{"compound": "BH₃* dissociation to BH₂* + H* on O/Mo(110) with 10.7 O atoms/nm²", "system": "1.12 nm² cell", "method": "harmonic transition-state theory on optB88-vdW//rev-vdW-DF2", "remark": "the same calculation in rev-vdW-DF2 missed its lab check on clean surfaces' barriers; the layer has a lower arrangement that the search missed; the barrier may be far too high, as the path may not begin at the reactant's lowest pose; the layer rearranges into a higher form than its reference, and a lower one may exist; the barrier may be too low, as DFT didn't follow the whole path", "log10 of the forward rate constant in s⁻¹ at 200 °C": 5.5, "log10 of the forward rate constant in s⁻¹ at 300 °C": 6.8, "log10 of the forward rate constant in s⁻¹ at 400 °C": 7.8}
{"compound": "free-standing HfO₂ slab (parent phase: antipolar orthorhombic Pbca, orientation: (001), cation layers: 6)", "system": "indexed on a 10.0 × 5.2 × 5.0 Å cell, bare", "method": "r2SCAN+rVV10", "remark": "not checked against measurements", "surface stress f along the 5.21 Å cell axis (f > 0 for tension) [N/m]": -1.18, "surface stress σ_s perpendicular to the 5.21 Å cell vector (negative if compressive) [N/m]": 1.34, "surface shear stress magnitude along the 5.21 Å cell vector [N/m]": 0.01}
{"compound": "Cr-substituted m-phase HfO₂ (P21/c) with a Cr cation fraction of 6.25% and a compensating O-vacancy fraction of 1.56%", "system": "stress-free, one quasi-random Hf30Cr2O63 cell", "method": "r2SCAN+rVV10", "monoclinic cell angle [deg]": 99.3, "volume per cation site [Å3]": 34.12, "net spin magnetization per simulation cell (FM initial moments) [μB]": 6}
{"compound": "bare W(110)", "system": "reaction Mo(NtBu)2(NMe2)2 → Mo(NtBu)2(NMe2)* + NMe2* (Mo(NtBu)2(NMe2)2 = bis(tert-butylimido)bis(dimethylamido)molybdenum) at a full inhibitor layer of trimethoxy(propyl)silane (bound by Si(nPr)(OMe)3 → SiC5H13O2* + CH2O* + ½ H2; 2.0 per nm²), 1.48 nm² cell", "method": "rev-vdW-DF2//r2SCAN+rVV10", "remark": "not checked against measurements; the inhibitors move aside, over an unknown barrier", "E_TS relative to the separated reactants [eV]": 2.79, "surface reaction barrier starting from the adsorbed state [eV]": 3.55, "change in transition-state energy on inhibition, inhibited minus uninhibited, most favourable site on each surface [eV]": 7.54}
{"compound": "bond scission of adsorbed CH₃CHCH₂ that gives CH₃CHCH* and H* on copper (111)", "method": "harmonic transition-state theory on RPBE//rev-vdW-DF2", "remark": "the reactant is unbound in this method, so this means little", "log10 of the forward rate constant in s⁻¹ at 200 °C": -0.2, "log10 of the forward rate constant in s⁻¹ at 300 °C": 2.1, "log10 of the forward rate constant in s⁻¹ at 400 °C": 3.7}
{"compound": "non-polar orthorhombic (Pbcn) Hf0.5Zr0.5O2 with Lu on 12.5% of the cation sites and Nb on 12.5% of the cation sites", "system": "stress-free, one quasi-random Hf12Zr12Lu4Nb4O64 cell", "method": "r2SCAN+rVV10", "Bader charge of Lu (average) [e]": 2.23, "Bader charge of Hf (average) [e]": 2.73, "Bader charge of Zr (average) [e]": 2.70, "Bader charge of Nb (average) [e]": 2.90, "Bader charge of O (average) [e]": -1.34}
{"compound": "the reaction Al(CH3CH(CH2)CH3)3Cl* → Al(CH3CH(CH2)CH3)3* + Cl* on Al-terminated RuAl(100)", "method": "harmonic transition-state theory on r2SCAN+rVV10//rev-vdW-DF2", "remark": "the same calculation in rev-vdW-DF2 missed its lab check on barriers", "log10 of the forward rate constant in s⁻¹ at 200 °C": 2.9, "log10 of the forward rate constant in s⁻¹ at 300 °C": 4.8, "log10 of the forward rate constant in s⁻¹ at 400 °C": 6.0, "log10 of the reverse reaction rate per site in s⁻¹ at unit coverages and 300 °C": 5.4}
{"compound": "one Ga atom on suspended single-layer 1H-MoS₂ with one O substituting for S on the upper side", "system": "where it lands from above, in a periodic sheet of 81 atoms", "method": "HSE06+rVV10 on r2SCAN+rVV10 geometries", "remark": "the spin state depends on the k-mesh", "highest occupied level relative to vacuum on the atom side [eV]": -4.44, "LUMO energy referenced to vacuum at the atom-bearing face [eV]": -4.12}